{"formula": "Au₅Cd₄", "sg": "I4/mmm", "xc": "PET-MAD-S 1.6 (machine-learned potential)", "bulk modulus [GPa]": 93}
{"formula": "Ga₃Al₂AsNP₃", "sg": "C222₁", "case": "+1.5% (001) biaxial strain", "xc": "r2SCAN", "volume [Å³ per atom]": 19}
{"formula": "Ca2ScSbO6", "sg": "Fm-3m", "xc": "MS-PBEl", "energy of formation [eV per atom]": -2.6}
{"formula": "orthorhombic ZnSnN2", "sg": "Pna21", "xc": "rev-vdW-DF2", "energy relative to the R3m structure [meV/atom]": -104.8}
{"formula": "Sc₄GaSeS₂", "sg": "P2/m", "xc": "HSE12s", "density of states within about 0.2 eV of the Fermi level [states/eV per atom]": 0.332}
{"formula": "SrCa₇Ni₄", "sg": "P1", "case": "+4.5% (100) biaxial strain", "xc": "r2SCAN", "volume [Å³ per atom]": 32}
{"formula": "LaFeIrSi₂", "sg": "I4̄m2", "xc": "MS-PBEl", "remark": "doubtful: it includes the strain energy of another functional's geometry", "energy of formation [eV per atom]": -0.8}
{"formula": "C₄H₆I₂N₂Zn", "sg": "Cmcm", "case": "under 1 GPa pressure", "xc": "rVV10", "remark": "without LO-TO splitting", "top optical phonon [cm⁻¹]": 3071}
{"formula": "Cd₂Hg₄S₃Se₃", "sg": "Cm", "case": "-1.6% (100) biaxial strain", "xc": "N12", "energy relative to the unstrained cell [meV/atom]": 2.212, "mean in-plane stress, positive in tension [GPa]": -0.750}
{"formula": "As2SO2", "sg": "P1", "case": "P1 order with 67% unlike pairs", "xc": "r2SCAN+D3(BJ)", "energy relative to the C2 order [meV/atom]": -8.554}
{"formula": "ScCuSSe", "sg": "C2/m", "xc": "HSE06", "energy of formation [eV per atom]": -1.4}
{"formula": "Ga₄AlN₃As₂", "sg": "Cm", "xc": "PBEsol", "density of states within about 0.2 eV of the Fermi level [states/eV per atom]": 0.049}